Crystal & System & Method & Remark & Result \\
\hline
Cu substituting for Al at the (211) twin boundary in θ-CuAl2 & solute coverage 1.36 atoms/nm² & r2SCAN & may include another fault beside the boundary & shortest Cu-Al distance 2.44 Å; shortest Cu-Cu distance 2.47 Å; Bader charge of the Cu solute -0.90 e; expansion normal to the boundary, relative to the clean one -0.03 Å \\
Cu on the Al site at the Σ3 (112)[1-10] symmetric tilt grain boundary of CsCl-type NiAl & solute coverage 2.49 atoms/nm² & r2SCAN & - & shortest Cu-Al distance 2.44 Å; shortest Cu-Ni distance 2.47 Å; expansion normal to the boundary, relative to the clean one -0.04 Å \\